DFT results

| formula | case | method | remark | N 1s core-level shift relative to the same atom in the defect-free structure [eV] |
|---|---|---|---|---|
| SiO2/Si3N4 interface | N atom (bonded to 1 N at 1.51 Å and 2 Si at 1.72 to 1.82 Å; 2.6 Å from the defect's centre; 3.5 Å into the amorphous Si3N4 from the interface) at interstitial O (charge 0; 2.4 Å into the amorphous Si3N4 from the interface) in a stack | HSE06 ΔSCF | atoms' shifts narrowly missed their lab check; one small model of the interface; atoms move off their sites | 0.86 |